First-principles data

the Cs$_3$ReO$_4$(100) surface (I-42m, tetragonal) (13.4 Å film) was studied in DFT (PBEsol), where its surface formation energy equals 0.25 J/m².

the V$_5$Cr(10-10) surface (P6$_3$/mmc, hexagonal) (12.8 Å film) was studied in r2SCAN+rVV10, where its surface formation energy equals 3.06 J/m².

the Y$_6$RuSb$_2$(10-10) surface (P-62m, hexagonal) (21.1 Å film) was studied in PET-MAD-S 1.6 (machine-learned potential), where its surface formation energy equals 0.93 J/m².

Within PET-OMat-S (machine-learned potential), the Ba$_2$CrO$_3$F(100) surface (P4/nmm, tetragonal) (5.9 Å film) is found to have a surface formation energy of 0.83 J/m².

Within r2SCAN+SOC, the (110) surface of NbRhAu (I4mm) (7.1 Å film) is found to have a surface formation energy of 1.64 J/m².

the Ti$_5$RhCo$_4$(110) surface (P4/mmm, tetragonal) (8.3 Å film) was studied in DFT (PBEsol), where its surface formation energy equals 2.03 J/m².

Within DFT (r2SCAN), the CaSc$_4$Ni$_5$(110) surface (P4/mmm, tetragonal) (6.7 Å film) is found to have a surface formation energy of 1.33 J/m².

the LaNiAgSi$_2$(100) surface (P4/nmm, tetragonal) (4.2 Å film) was studied in WC (remark: doubtful: it includes the strain energy of another functional's geometry), where its surface formation energy equals 1.56 J/m².

The (110) surface of Ru2PtNiAl4 (P4/mmm) (10.6 Å film) was studied in r2SCAN+rVV10, where its surface formation energy equals 2.29 J/m².

Within DFT (PBEsol), the B2 HfRu(110) surface (18.1 Å film) is found to have a surface formation energy of 2.56 J/m².

The (101) surface of ScTe4 (P4/mcc) (9.7 Å film) was studied in hybrid DFT (HSE06) (remark: doubtful: it includes the strain energy of another functional's geometry), where its surface formation energy equals 0.16 J/m².

Within hybrid DFT (HSE06), the MgHfN$_2$(10-10) surface (R-3m, rhombohedral) (5.5 Å film) (remark: doubtful: it includes the strain energy of another functional's geometry) is found to have a surface formation energy of 3.54 J/m².

Within PET-OMAD-S (machine-learned potential), the CaMgAu$_2$(110) surface (P4/mmm, tetragonal) (12.1 Å film) is found to have a surface formation energy of 0.66 J/m².

the Sc$_4$IrCoNi$_2$(11-20) surface (R-3m, rhombohedral) (8.9 Å film) was studied in MACE-MPA-0 (machine-learned potential), where its surface formation energy equals 1.34 J/m².

the V$_4$Mo$_5$(110) surface (C2/m, monoclinic) (14.9 Å film) was studied in DFT (PBEsol), where its surface formation energy equals 3.36 J/m².

Within DFT (r2SCAN), the Ta$_3$Ni$_4$(100) surface (I4/mmm, tetragonal) (7.8 Å film) is found to have a surface formation energy of 3.12 J/m².

Within HISS, the Y$_5$Te(110) surface (P4/mmm, tetragonal) (13.4 Å film) (remark: doubtful: it includes the strain energy of another functional's geometry) is found to have a surface formation energy of 0.87 J/m².

the Ba$_2$Zn$_2$Al(010) surface (C2/m, monoclinic) (7.4 Å film) was studied in DFT (PBEsol), where its surface formation energy equals 0.59 J/m².

the CaCo$_2$Si$_2$(100) surface (I4/mmm, tetragonal) (5.8 Å film) was studied in HSEsol (remark: doubtful: it includes the strain energy of another functional's geometry), where its surface formation energy equals 2.20 J/m².

Within MACE-MPA-0 (machine-learned potential), the Hf$_5$NbRh$_4$(110) surface (P4/mmm, tetragonal) (4.7 Å film) is found to have a surface formation energy of 1.53 J/m².

the GaAl$_2$As$_3$(10-10) surface (P6$_3$mc, hexagonal) (6.9 Å film) was studied in DFT (LDA) (remark: doubtful: it includes the strain energy of another functional's geometry), where its surface formation energy equals 0.74 J/m².

Within SOGGA, the Ni$_2$As(111) surface (Fm-3m, cubic) (9.3 Å film) is found to have a surface formation energy of 1.09 J/m².

Within SevenNet-0 (machine-learned potential), the (110) surface of UAu2Al2 (Cmme) (4.3 Å film) (remark: not the ground state) is found to have a surface formation energy of 0.90 J/m².

Within DFT (PBEsol), the AgIn$_5$(010) surface (Cmmm, orthorhombic) (19.6 Å film) is found to have a surface formation energy of 0.41 J/m².